When orthorhombic La1 Ni1 Si2(131) [Cmcm, #63] is calculated with r2SCAN (remark: on (131), C next to La and Ni, H to Ni), the r2SCAN CH₄(g) dissociative chemisorption barrier is 0.77 eV, the DFT-r2SCAN reaction barrier for CH₄ dissociation from the adsorbed molecular precursor is 0.99 eV and the transition-state (TS) energy for CH₄ splitting at the r2SCAN level is 0.77 eV.

We ran r2SCAN on tetragonal La1 Ru1 Sc3 Sn2 Sr1 [P4mm, #99] and found that its heat of formation is -0.73 eV/atom.

When tetragonal Pt1 Ru1 [P4/mmm, #123] is calculated with r2SCAN, the heat of formation is -0.03 eV/atom.

We ran HSE06 on NaAcTe2 [R-3m] and found that its computed smallest direct gap is 2.92 eV and its computed Eg^SOC is 1.99 eV.